Simulation summary

crystal  symmetry  system  functional  remark  result
zinc-blende ZnS(110) with a monolayer of H2S (one per top-layer Zn) that is one-third dissociated to SH and H  -  N atom (in NH4, which has no bond to the surface; bonded to 4 H; donating 3 H bonds to S) of reacted NH3 (turned into NH4 (with H from the slab, with no bond to the surface)), coverage 0.82 per nm²  r²SCAN+rVV10  the surface is metastable, as it has a lower form; other products may be lower  d_min(N–H) 1.01 Å; longest N–H bond 1.06 Å; H···S length of the shortest donated hydrogen bond 2.08 Å; height z (z = 0 at the top heavy atom of the adsorbate-free surface) 1.0 Å
fluorinated (-111) surface of monoclinic HfO2 with 18.3 F atoms per nm²  -  reaction Hf* + 4 F* + 3 Hdmae(g) → Hf vacancy + HfF(dmae)3(g) + 3 HF(g) (dmae = 2-dimethylaminoethoxide) at a top Hf atom (originally bonded to 6 F; already out on the surface, 6.3 Å from its lattice site), in a rebuilt form of the surface, 1.31 nm² cell  HSE06-D3(BJ)//r²SCAN+rVV10  r2SCAN+rVV10 missed its lab check on which materials etch; the surface has many rebuilt forms, and lower ones may exist; the surface is metastable, as it has a lower form  energy change of the overall reaction per etched atom 2.47 eV
α-phase In2Se3 monolayer  -  in a form with sixfold metals and the middle anion off-centre, on its own relaxed lattice  DFT-PBEsol  not checked against measurements  energy relative to the polar form -27.18 meV per 5-atom cell
orthorhombic (Pca2_1) Hf0.5Zr0.5O2(001) ferroelectric capacitor with O-terminated RuO2(100) electrodes at zero bias  -  8 cation planes thick, ordered alloy, rutile RuO2 strained to fit the film, abrupt single-domain model, polarization counted from cubic fluorite, with 1 O added for each outermost cation at its top interface  RPBE on r²SCAN+rVV10 geometries  not checked against measurements; an energy is sensitive to spin  Eup − E_down per unit area -0.81 J m-2
wurtzite AlN  -  nitrogen interstitial neighboring aluminum-site scandium, charge +2, spin 1/2, about Cs symmetry, nucleus: Sc with 6 N at 2.00 to 2.34 Å, part of the defect, 2.33 Å from the atom with the most spin  DD-PBE0 on HSE06 geometries  not checked against measurements  scandium-45 quadrupole coupling constant (QCC) -46.5 MHz
CaMgSi2O6 in non-crystalline form  -  reaction Ca-O + H2 → Ca-H + H-O of one molecule with one Ca-O bond, mean over 3 typical bonds  r²SCAN+rVV10  barely checked against measurements; a learned potential made the glass; probably about 0.2 eV too low, to judge by coupled cluster on molecules; the search is unsure in glasses with a metal; many such bonds gave no path; at some sites the attacked bond doesn't fully break; at some sites it includes a lasting rearrangement of the glass  TS energy (relative to the isolated molecule and bare glass) 2.43 eV
single Au atom adsorbed on clean RuAl(110)  -  -  rev-vdW-DF2  the same calculation in r2SCAN+rVV10 missed its lab check on barriers  lowest hopping diffusion barrier 0.229 eV
gallium vacancy near the interface of Al2SiO5 with the (0001) surface of GaN  -  4.1 Å into the GaN from interface 2, the N face, (000-1), of GaN against Al2SiO5, at a site bonded to 4 N  DFT-HSE06  one site in one model; a nearby site is lower; a lower state of another sort isn't counted; this method missed its lab check  effective electron correlation energy, U_eff, of the defect in charge state -2 0.37 eV
Si-I  -  interstitial nitrogen atom neighboring an arsenic substitutional, net spin 1 μB at charge +1 and 0 μB at charge 0  HISS  one charge is never the lowest (negative U); such values missed their lab check  spectral width of the emission at T = 0 K (e⁻ capture, initial q = +1) 0.26 eV
bcc W Σ5 (310)[001] symmetrical tilt grain boundary with Al impurity  -  substituting for W 1.2 Å from the boundary plane, one solute atom per 0.79 nm²  DFT-r2SCAN  this method missed its lab check  segregation energy from substitutional solution in bulk tungsten (negative when the solute is bound) -0.42 eV
monoclinic ZrO2  P21/c  Ru on Zr's site, charge +1, spin 3/2, about C1 symmetry, nucleus: O with 1 Ru at 1.87 Å and 2 Zr at 2.15 to 2.23 Å, 1.87 Å from the atom with the most spin  r²SCAN on HSE06 geometries  in a test radical the isotropic part was over 25% off the all-electron value  ¹⁷O isotropic hyperfine coupling constant -10.0 MHz; axial component of the ¹⁷O hyperfine tensor, (A∥ − A_iso)/2 6.29 MHz
gaseous BCl2(NEt2)  -  name: dichloro(diethylamino)borane  CCSD(T)//ωB97X-D3(BJ)  not checked against measurements  adiabatic ionization potential 9.00 eV
OH-terminated amorphous SiO2 (4.1 OH nm⁻²)  -  band of the Si-O stretch of OH bonded to Si (mixed with the bend of OH bonded to Si; motion of the slab's own bonds; the higher in wavenumber of 2 such; one mode per cell) at the reacting site before the step O-H* + Hf(NEtMe)4 → O-Hf(NEtMe)3* + HNEtMe, 1.5 nm² cell  r²SCAN+rVV10  such values missed their lab check in r2SCAN+rVV10; one small patch, and a learned potential made the glass  wave number (harmonic) 1063 1/cm
C  Fd-3m  cobalt substitutional, charge -2, 3 unpaired electrons, no free-carrier scattering, 1e20 defects/cm³, 300 K, relaxation-time approximation  HSE06 (partly with r²SCAN force constants) + T-matrix and Boltzmann transport  the same calculation in r2SCAN missed its lab check on dopants that give free carriers; leaves out scattering by the defect's spin or reorientation; from a small supercell, whose images affect the defect strongly  ν at 50% cumulative κL 5.3 THz; phonon mean-free-path threshold below which 50% of heat conduction occurs 1200 nm
first transition state in the aqueous cleavage of the Al-O bond of Al(OH)2(H2O)-OAl(OH)2(H2O) (a cluster model of Al2O3) by acetic acid  -  3 further explicit waters, etchant at 1 mol/L, a path on which the metal first binds the new group; at this point: Al-O forms  ωB97M-V/SMD//B3LYP-D4  -  Al-O Wiberg bond order (bond to the leaving group) 0.45; IAO partial charge of the central Al 1.49 e; IAO-derived partial atomic charge on the O being displaced -0.91 e; Wiberg bond order (WBO) of the forming aluminum–oxygen bond 0.18
otherwise clean GaSb(110)  -  reaction AsH2* + H* → AsH* + H2(g) (elimination from an adsorbed fragment; the group's H leaves with the other site's H) at two bonded surface atoms (Ga-AsH2 and Sb-H), 1.58 nm² cell  r²SCAN+rVV10  not checked against measurements; the path's product lies well above the lowest  reverse activation barrier measured from the adsorbed final state 0.93 eV